Simulation summary

[DFT-HSE06] CsNaOsO4 (I-4, no. 82), uniaxial strain ε = -1% along [001]: calculated minimum vertical band gap = 2.469 eV, E_strain = 0.178 meV atom⁻¹, uniaxial stress σ (positive in tension) = -0.168 GPa
[HSE06+D3] C11H7N (P21), at 1.5 GPa: calculated minimum vertical band gap = 3.453 eV
[DFT-r2SCAN] CuAl3P2S2 (P-4m2), on the lattice of CuAl3P2Se2: calculated minimum vertical band gap = 1.554 eV
[sX-LDA] Ca2C (Fm-3m, no. 225): calculated minimum vertical band gap = 0.529 eV